LDA gives CuAg4Au3Al (space group Cm) (remark: doubtful: it includes the strain energy of another functional's geometry) an energy of mixing from Ag4Au4Al and Cu4Ag4Al in the Cm structure of -15.79 meV/atom. SG4 predicts that Cu2Ag4Au2Al (space group Cm) (remark: doubtful: it includes the strain energy of another functional's geometry) has an energy of mixing from Ag4Au4Al and Cu4Ag4Al in the Cm structure of -11.36 meV/atom.